Simulation summary

Compound  Symmetry  Case  Theory  Remark  Result
trigonal Zr3TiPb2C2  P3m1  -  r2SCAN meta-GGA  -  cell volume per atom 17.9 Å³ per atom
triclinic Mg5ScAl7Si5N18  P1  -  HSE06 hybrid DFT  -  computed band gap 4.64 eV
Li4Ru  I4/m  -  r2SCAN meta-GGA  -  cell volume per atom 14.3 Å³ per atom
WSi2P4  P63/mmc  gap: HSE06, wavelength: 589, thickness: 500  an independent-particle absorption spectrum with spin-orbit coupling (r2SCAN, with HSE06's shift)  -  computed absorption onset offset E_onset − E_g including SOC 0.00 eV; refractive index n at 589 nm (with SOC) 3.78; birefringence at 589 nm with SOC 0.232
orthorhombic TeSeO4  Ima2  -  r2SCAN with independent particles and HSE06's gap, where absorption reaches 1 per μm  by direct transitions alone, 0.12 eV above the indirect gap  E(α = 1 μm⁻¹) 4.31 eV
tetragonal Li2BaSnS4  I-42m  -  G0W0 from r2SCAN, before the exciton  -  computed G0W0 band gap without excitonic effects 4.34 eV
trigonal YAl2Si2  P-3m1  -  PBEsol, Reuss's bound at 300 K  -  PBEsol Reuss bulk modulus K_R at room temperature 79.8 GPa
Cs2LiF3  Cmcm  -  r2SCAN meta-GGA  -  ΔH_f -2.91 eV/atom
Cs3Sb2I9  P-3m1  -  r2SCAN+rVV10  -  calculated density 4.69 g/cm^3; decomposition energy (negative if stable) -46 meV atom⁻¹; E_coh per atom 2.53 eV/atom
rhombohedral YAgSe2  R-3m  -  r2SCAN meta-GGA  -  magnetic moment 0.00 μ_B/atom
tetragonal CsRb2VO4  I-42m  -  r2SCAN meta-GGA  -  magnetic moment 0.00 μ_B/atom
trigonal Zr4PSBr4  P-3m1  -  vdW-DF3-opt2  -  magnetic moment 0.00 μ_B/atom
tetragonal RbTaPdAs2  I-4m2  -  r2SCAN+rVV10  -  calculated density 7.15 g/cm^3; decomposition energy (negative if stable) -7 meV atom⁻¹; E_coh per atom 4.56 eV/atom; electronic DOS g(E_F) 0.16 per eV per atom
cubic Pd3InH  Pm-3m  -  r2SCAN meta-GGA  -  calculated density 10.92 g/cm^3; decomposition energy (negative if stable) -27 meV atom⁻¹; E_coh per atom 3.88 eV/atom; electronic DOS g(E_F) 0.10 per eV per atom
tetragonal Sr2Mg3PtZn4  P4mm  -  DFT (PBEsol)  -  ΔH_f -0.29 eV/atom
ZrMoC2  R-3m  -  r2SCAN meta-GGA  -  magnetic moment 0.00 μ_B/atom